Q: What does r²SCAN ΔSCF on r²SCAN+rVV10 geometries give for a surface Al atom (bonded to 3 N, and to O of the adsorbate; 1.8 Å below the adsorbate-free surface's top heavy atom; Al-N 1.88 to 1.89 Å, Al-adsorbate O 1.77 Å) beside intact adsorbed acetylacetone (enol) on (0001) surface of AlN with three fluorine atoms for every four outermost aluminum atoms (surface coverage 1.00 nm⁻²) (remark: its lab check passed, but had no case like this; the slab has an unscreened polarization field; a bond of the surface opens)?
A: The final-state (screening) part of the Al 2p3/2 shift (relative to the substrate's own line) is 0.21 eV.